First-principles data

Within r2SCAN meta-GGA, Ca2AgGa3 (space group Cm) is found to have a London penetration depth without defects in r2SCAN, with any correction for spin-orbit coupling of 58 nm, a coherence length without defects in r2SCAN, with any correction for spin-orbit coupling of 1352 nm, a product of λ and the phonons' mean square energy in r2SCAN, with any correction for spin-orbit coupling of 99 meV² and a logarithmic mean energy of the phonons that couple in r2SCAN, with any correction for spin-orbit coupling of 12.6 meV.
Within r²SCAN+rVV10, orthorhombic In4SnTe7 (space group Pmn21) is found to have a bulk modulus of 18 GPa.
Within r2SCAN meta-GGA, orthorhombic Sc7In3 (space group Cmmm) is found to have a density of 4.73 g/cm³, an energy above competing phases of 63 meV/atom, a cohesive energy of 3.91 eV/atom and a states at Fermi level of 0.63 per eV per atom.
cubic ordered CaSe0.25S0.75 (space group Pm-3m) was studied in Boltzmann equation in r²SCAN, where its share of the lattice thermal conductivity that is tunnelling between modes at 300 K by the Boltzmann equation in r2SCAN equals 1.99 %, its ratio of the best direction's lattice thermal conductivity to the worst's at 300 K by the Boltzmann equation in r2SCAN equals 1.00, its lattice thermal conductivity in its worst direction at 300 K by the Boltzmann equation in r2SCAN equals 14.45 W/(m K), its mean width of the phonons, as a share of their frequency, at 300 K by the Boltzmann equation in r2SCAN equals 0.89 %, its mean lattice thermal conductivity at 300 K by the Boltzmann equation in r2SCAN equals 14.45 W/(m K) and its mean lattice thermal conductivity in r2SCAN at 300 K in grains of 20 nm equals 4.75 W/(m K).